DFT results

CaAs2O6 (P63/mcm) | r2SCAN+U, scaled to measurement | r²SCAN+U emission energy Eem of Mn²⁺ 2.60 eV
LiMgPO4 (R3) | r2SCAN+U, scaled to measurement | r²SCAN+U emission energy Eem of Mn²⁺ 2.45 eV
La2MgGeO6 (R-3) | r2SCAN+U, scaled to measurement | r²SCAN+U emission energy Eem of Mn²⁺ 1.67 eV
Sr8Zn4Ta3SbO20F4 (P1) | r2SCAN+U, scaled to measurement | r²SCAN+U emission energy Eem of Mn²⁺ 1.67 eV
NaCa4AlSn3Te4O24 (P312) | r2SCAN+U, scaled to measurement | r²SCAN+U emission energy Eem of Mn²⁺ 2.44 eV
CaLa2SnO6 (R-3) | r2SCAN+U, scaled to measurement | r²SCAN+U emission energy Eem of Mn²⁺ 1.95 eV
Na6Ag4Mg5Si5O20 (I-4) | r2SCAN+U, scaled to measurement | r²SCAN+U emission energy Eem of Mn²⁺ 2.32 eV
SrYMgTaO6 (Pc) | r2SCAN+U, scaled to measurement | r²SCAN+U emission energy Eem of Mn²⁺ 1.70 eV
double perovskite Ba2MgWO6 (Fm-3m) | r2SCAN+U, scaled to measurement | r²SCAN+U emission energy Eem of Mn²⁺ 1.66 eV
CaSiF6 (R-3), ion: Mn2+ | r2SCAN+U, scaled to measurement | r²SCAN+U emission energy Eem of Mn²⁺ 2.51 eV
monoclinic Sr2CaWO6 | r2SCAN+U, scaled to measurement | r²SCAN+U emission energy Eem of Mn²⁺ 1.83 eV
Ca2HfO4 (Pbam) | r2SCAN+U, scaled to measurement | r²SCAN+U emission energy Eem of Mn²⁺ 1.64 eV